{"compound": "OH-terminated α-cristobalite SiO2(101) with 4.9 single Si-OH groups per nm²", "system": "band of the Hf-O stretch of OH bonded to Hf (the 3rd highest in wavenumber of 3 such; one mode per cell) at the reacting site after the step O-Hf(C5H5)(OH)2* + H2O → O-Hf(OH)3* + CpH (earlier: HfCp(NMe2)3 binds at O-H and loses NMe2 as HNMe2, then H2O replaces the grafted group's NMe2 with OH, releasing HNMe2 (twice)), computational cell 1.6 nm² in area", "method": "rev-vdW-DF2", "remark": "such values missed their lab check in r2SCAN+rVV10; the product may have lower forms; less sure, as it couples to atoms that were held", "harmonic frequency ω [cm-1]": 562}
{"compound": "gas-phase ligand exchange Ti(CH3CH(CH3)O)4 + SiH2Cl2 → Ti(CH3CH(CH3)O)3Cl + SiH2ClOCH(CH3)2", "method": "r²SCAN-D4//ωB97X-D3(BJ)", "remark": "not checked against measurements", "activation enthalpy at 298 K relative to the separated reactants on the singlet surface [kJ/mol]": -1.8}
{"compound": "O/Ir(111) at θ = 1/4 ML, fcc hollow sites, (2×2)", "system": "band of the bend of CH bonded to two C and Ru (mixed with the C-C stretch of CH bonded to two C and Ru; C-C stretch of CH2 bonded to two C; the highest in wavenumber of 6 such; one mode per cell) at the reacting site after the step Ru(EtCp)2 → C14H17Ru* + H* (Ru(EtCp)2 dissociates at a C-H bond of an ethyl's CH3), computational cell 1.0 nm² in area", "method": "r²SCAN+rVV10", "remark": "not checked against measurements; the product may have lower forms", "out-of-plane IR intensity per cell [km/mol]": 0.5}
{"compound": "(111)-oriented Si slab terminated with one Cl per top atom and then given 0.9 F-for-Cl substitutions per nm²", "system": "recoil ejection of F from the surface, T = 0 K, cell area A = 1.15 nm², outward recoil ⊥ surface, F bound to 1 surface Si, height −0.46 Å relative to the topmost atom", "method": "r2SCAN meta-GGA", "remark": "Bader's method divides the host's own bonds unreliably", "average QTAIM charge of the Si atoms directly bonded to it before the impulse [e]": 0.77}